CuCrO2 [R-3m]; r2SCAN+U, averaged at 300 K; avg. m_h* 3.33 m_e
CdSb2O6 [P-31m]; r2SCAN, averaged at 300 K; avg. m_h* 4.35 m_e
ordered BaSe0.5S0.5 [R-3m]; a calculation of effective masses (r2SCAN on HSE06's structure, without spin-orbit coupling); avg. m_h* 0.99 m_e; conduction-band density of states effective mass 1.07 m_e; smallest principal value of the conduction-band effective mass tensor 0.44 m_e; electron effective mass in the heaviest direction 0.44 m_e; interband spacing to the next-higher band at the electron band edge 3.21 eV; m*_DOS,h 2.00 m_e
CaFeAgAs2 [P21/c]; r2SCAN, averaged at 300 K; avg. m_h* 0.47 m_e
NaSnAs [Pca2_1]; r2SCAN, averaged at 300 K; avg. m_h* 0.77 m_e
CdSnI4 [R-3m]; r2SCAN, averaged at 300 K; avg. m_h* 1.42 m_e
AuScO2 [R-3m]; r2SCAN, averaged at 300 K; avg. m_h* 0.49 m_e
BaCu2O2 [Fmmm]; a calculation of effective masses (r2SCAN on HSE06's structure, without spin-orbit coupling); avg. m_h* 0.671 m_e; conduction-band density of states effective mass 0.399 m_e; smallest principal value of the conduction-band effective mass tensor 0.234 m_e; electron effective mass in the heaviest direction 1.334 m_e; interband spacing to the next-higher band at the electron band edge 0.34 eV; m*_DOS,h 0.96 m_e
In2Si2O7 [C2/m]; a calculation of effective masses (r2SCAN on HSE06's structure, without spin-orbit coupling); avg. m_h* 5.76 m_e; conduction-band density of states effective mass 0.38 m_e; smallest principal value of the conduction-band effective mass tensor 0.37 m_e; electron effective mass in the heaviest direction 0.43 m_e; interband spacing to the next-higher band at the electron band edge 3.56 eV; m*_DOS,h 15.15 m_e